DFT results

crystal & space group & case & functional & result \\
\hline
α-gallium mononitride & - & Fe$_{\mathrm{Ga}}$-As$_{\mathrm{N}}$ pair, spin-2 center in the -1 charge state, symmetry close to C1 & r2SCAN on HSE06 geometries & net spin on all the As atoms 0.07 electrons; net spin on all the Fe atoms 3.41 electrons; net spin on all the Ga atoms 0.12 electrons; net spin on all the N atoms 0.40 electrons \\
zinc-blende gallium monoarsenide & No. 216 & Mn$_{\mathrm{Ga}}$, q = -1, S = 5/2, approximately T$_{d}$ symmetry & r2SCAN on HSE06 geometries & net spin on all the As atoms 0.21 electrons; net spin on all the Ga atoms 0.21 electrons; net spin on all the Mn atoms 4.58 electrons \\